| compound | space group | functional | result |
|---|---|---|---|
| Dy3Ga5O12 | Ia-3d | r²SCAN | bulk elastic modulus 180 GPa |
| ZrMnSi2 | Immm | r²SCAN+DMFT at 600 K with a fixed double counting, paramagnetic, with an assumed rate for phonons | electrical resistivity at 600 K from dynamical mean-field theory 148 micro-ohm cm; DMFT Seebeck coefficient at 600 K -1.4 μV K⁻¹ |